First-principles data

formula, symmetry, system, functional, remark, result
"HfO₂:(In,Ta) in the polar Pca2₁ phase, on 3.12% and 3.12% of cation sites respectively", -, "stress-free, one quasi-random Hf30InTaO64 cell, single domain, axis 1 the long one and 3 along the polarization as counted from fluorite", DFT (PBEsol), not checked against measurements, piezoelectric constant e33 -1.34 C/m²; piezoelectric constant e31 -1.67 C/m²; piezoelectric constant e32 -1.41 C/m²; piezoelectric constant e15 -0.24 C/m²; piezoelectric constant e24 0.68 C/m²
the gas-phase reaction SiH3(nPr) → SiH2 + C3H8, -, -, transition-state theory on CCSD(T)//PBE0-D3(BJ), not checked against measurements, log10 of the high-pressure rate constant in s⁻¹ (200 °C) -18.4; log10 of the high-pressure rate constant in s⁻¹ (300 °C) -12.8; log10 of the high-pressure rate constant in s⁻¹ (400 °C) -8.8
amorphous form of Ga₂O₃, -, "Ga atom (bonded to 5 O; 3.27 Å from the defect) at an O vacancy (charge +2; the missing O was bonded to 3 Ga; nearest metals Ga at 2.2 Å, Ga at 2.3 Å, Ga at 2.7 Å, Ga at 3.3 Å and Ga at 3.8 Å)", HSE06 on r2SCAN geometries, such values missed their lab check; a learned potential made the glass, quadrupole coupling C_Q of ⁷¹Ga 7.8 MHz
surface reaction CH₂CH(CH₂)O* + O* ⟶ CH₂CH(CH)O* + OH* on the Mo(321) slab, -, -, optB88-vdW//rev-vdW-DF2, the same calculation in rev-vdW-DF2 missed its lab check, activation barrier from the separately adsorbed reactants 1.85 eV
V_O near the SiO₂/4H-SiC(112̄0) interface, -, "4.7 Å into the amorphous SiO2 from interface 2, at a site bonded to 2 Si", HSE06 hybrid DFT, one site in one model; a metastable level; this method missed its lab check; includes rebonding, mass-weighted displacement ΔQ between the charge states (+1/0) 10.2 amu^½ Å
H interstitial in a stack of amorphous Ta₂O₅ between two TiN(001) electrodes with 5.2 more O per nm², -, "2.4 Å from the electrode's outer plane at interface 1, 8.6×10¹³ per cm²", HSE06 hybrid DFT, one site in one model, number of Bader electrons that the electrode gains from the defect 0.33; Bader charge of the H atom 0.61 e
4H-silicon carbide, -, "Ti at an interstitial site, 4H polytype, charge +3, spin 1/2, about Cs symmetry, nucleus: C with 4 Si at 1.77 to 1.90 Å, 3.96 Å from the atom with the most spin", HSE06 hybrid DFT, -, isotropic ¹³C hyperfine coupling a 5.58 MHz; axial ¹³C hyperfine coupling b (A∥ = a + 2b) 0.89 MHz; net spin on the atom (in its Voronoi cell) 0.005 electrons; net s spin on the atom (in its PAW sphere) 0.001 electrons; net p spin on the atom (in its PAW sphere) 0.003 electrons
a-InGaO (In:Ga = 1:2), -, "O atom (bonded to 2 In and 2 Ga; to 1 In and 2 Ga without the defect; 3.10 Å from the defect) at an O vacancy holding one H (charge +1; as H on metal; the missing O was bonded to 2 In and 1 Ga; nearest metals Ga at 1.9 Å, In at 2.2 Å, In at 2.4 Å, Ga at 3.0 Å and Ga at 3.4 Å)", r2SCAN meta-GGA, "not checked against measurements; a learned potential made the glass; without the cell's charged background, about 0.2 eV higher per unit of positive charge; with the core hole its sign may differ", initial-state O 1s binding-energy shift (relative to its element's mean in the defect-free film) 0.01 eV; initial-state O 1s binding-energy shift (relative to the same atom without the defect) 0.39 eV
amorphous form of InGaZnO₄, -, "Zn atom (bonded to 4 O; 3.25 Å from the defect) at an O vacancy holding one H (charge +1; as H on metal; the missing O was bonded to 1 Ga and 2 Zn; nearest metals Ga at 1.7 Å, Zn at 2.2 Å, Zn at 2.3 Å, Ga at 3.2 Å and Ga at 3.4 Å)", HSE06 on r2SCAN geometries, such values missed their lab check; a learned potential made the glass, quadrupole coupling C_Q of ⁶⁷Zn 17.7 MHz
"initially bare Al(110), after adsorbing 8.9 I per nm²", -, "removal of one surface atom as AlI2(g), 0.90 nm² cell", rev-vdW-DF2//r2SCAN+rVV10, "not checked against measurements; a rebuilt layer, which a real surface needn't reach; an upper bound", "removal energy (at the easiest site found, with any ligands taken from the surface) 2.09 eV"
a free-standing (0001) film of 4 cation layers cut from hexagonal (P-3m1) La2O3, -, "indexed on a 3.9 × 3.9 × 6.1 Å cell, at +2% biaxial strain, bare", r2SCAN+rVV10, not checked against measurements; the k-mesh can miss a band edge, ionisation energy (mean of both faces) 5.46 eV; electron affinity (mean of both faces) 1.14 eV; calculated band gap (counting any surface states) 4.32 eV
aqueous cleavage of the Si-Si bond of SiH2(OH)-SiH2BH3⁻ (a cluster model of boron-doped silicon) by HF2⁻, -, "3 further explicit waters, etchant at 1 mol/L, associative path", PBE0-D3(BJ)/SMD//B3LYP-D4, "this method missed its lab check; no saddle was found, so a constrained structure stands in for it; continuum solvation is poor at so high a charge", "Gibbs energy of the first transition state relative to the separated reactants (Si-F forms, 25 °C) 56.1 kJ/mol"
gas-phase ion-pair formation e⁻ + BMe(NMe3) → B(NMe3)⁺ + CH3⁻ + e⁻, -, -, PBE0-D3(BJ)//ωB97X-D3(BJ), not checked against measurements, thermochemical threshold energy at 0 K 8.88 eV
amorphous In-Ga-Zn oxide (In:Ga:Zn = 2:1:2), -, "H atom (of a hydroxyl; nearest O at 0.982 and 1.82 Å; its O has Zn at 2.11 Å (which has 4 O), In at 2.28 Å (5 O), In at 2.48 Å (5 O)) at interstitial H (charge +1; as a hydroxyl; nearest metals In at 2.5 Å, Zn at 2.7 Å, In at 2.8 Å, Ga at 2.9 Å and In at 3.1 Å)", HSE06 on r2SCAN geometries, "such values missed their lab check, which had only other elements; a learned potential made the glass", quadrupole coupling C_Q of ²H 0.247 MHz; field-gradient asymmetry η 0.05
monoclinic ZrO2, P21/c, "Mg on Zr's site next to a vacancy of O, charge 0, on the O site with 3 Zr at 2.05 to 2.16 Å, atom: Mg with 6 O at 2.03 to 2.28 Å, part of the defect", HSE06 ΔSCF on r2SCAN geometries, "such values missed their lab check, which had only other elements; the frozen core may make Mg's shifts 10 to 20% too large", core-level Mg 2p binding-energy shift (relative to Mg on Zr's site at charge -2) 0.41 eV
gas-phase formation of MoHF₅ and Al(CH₃)₂F from MoF₆ and AlH(CH₃)₂ via ligand exchange, -, -, PW6B95-D3(BJ)//ωB97X-D3(BJ), not checked against measurements, "transition-state enthalpy at 298 K (relative to the separated reactants, singlet path, step 2 of 2) -122.6 kJ/mol"
reaction Ru(EtCp)(dmpd)* + H* → Ru(EtCp)* + Hdmpd* on Ru(0001), -, "Hdmpd: 2,4-dimethyl-1,3-pentadiene, dmpd: 2,4-dimethylpentadienyl", r2SCAN+rVV10//rev-vdW-DF2, "this method puts whole depositions too far uphill; an adsorbed state has a lower form, perhaps behind a barrier", reaction energy (each species adsorbed separately) -2.42 eV
disilicon dinitride oxide, Cmc2₁, "defect pair of an Al atom occupying a Si lattice site and an O-site vacancy, charge 0, spin 1/2, about C1 symmetry, nucleus: N with 2 Si at 1.69 to 1.70 Å and 1 Al at 1.80 Å, 3.88 Å from the atom with the most spin", HSE06 hybrid DFT, this charge is never the stable one, isotropic ¹⁴N hyperfine coupling a 9.08 MHz; axial ¹⁴N hyperfine coupling b (A∥ = a + 2b) 1.43 MHz; quadrupole coupling eQVzz/h of ¹⁴N -1.78 MHz; field-gradient asymmetry η 0.54; net spin on the atom (in its Voronoi cell) 0.028 electrons; net s spin on the atom (in its PAW sphere) 0.003 electrons
gas-phase electron-impact dissociative ionization e + GeF₃Br → GeF₃⁺ + Br + 2e, -, -, CCSD(T)//ωB97X-D3(BJ), not checked against measurements, thermochemical threshold energy at 0 K 13.49 eV
OH(ads) on bare α-phase Al₂O₃(0001), -, "coverage 0.73 per nm², intact", HSE06-D3//r2SCAN+rVV10, not checked against measurements, adsorption energy (negative if bound) -1.66 eV
interstitial O in amorphous In-Ga oxide (In:Ga = 2:1), -, "at a site where it rests at charge 0 as a peroxide ion, with O bonded to In at 2.18 Å, In at 2.23 Å, In at 2.26 Å, and O bonded to In at 2.17 Å, In at 2.43 Å, In at 2.56 Å, Fermi level at the conduction band minimum, against ½O2", HISS, "a learned potential made the glass; not checked against measurements, and a related check on crystals missed; a single hole may be bound too weakly; one site in one model", formation energy (charge -1) 0.36 eV
gaseous As4, -, name: tetraarsenic, binary-encounter-Bethe (BEB) theory on Hartree-Fock orbitals with an ωB97M-V threshold, not checked against measurements, total electron-impact ionization cross section at 70 eV 16.3 Å²; total electron-impact ionization cross section at 100 eV 14.6 Å²; total electron-impact ionization cross section at 200 eV 10.4 Å²; total electron-impact ionization cross section at 500 eV 5.59 Å²; total electron-impact ionization cross section at 1000 eV 3.27 Å²
reaction of adsorbed AlH(CH₃)₂ with adsorbed Ti(CH₃)Cl₃ to give adsorbed AlH(CH₃)₂Cl and adsorbed Ti(CH₃)Cl₂ on Al-terminated γ-TiAl(110), -, -, rev-vdW-DF2, -, Ti-Cl distance in the transition state (breaking bond) 3.65 Å; Al-Cl distance in the transition state (forming bond) 2.98 Å; magnitude of the transition state's imaginary frequency (rigid slab) 55 cm-1; net Bader charge on the adsorbate in the transition state -2.36 e; zero-point correction to the forward barrier 0.01 eV
"aqueous conversion of [Co(SO4)(H2O)5]⁺ (octahedral, singlet, ligand bound by 1 sulfuryl O) to [Co(SO4)(H2O)4]⁺ (octahedral, singlet, ligand bound by 2 sulfuryl O)", -, "balanced by liquid water; ligand, in any protonation state: sulfate", PBE0-D3(BJ)/SMD//B3LYP-D4 with no outer waters, not checked against measurements, standard Gibbs energy change at 25 °C 2.8 kJ/mol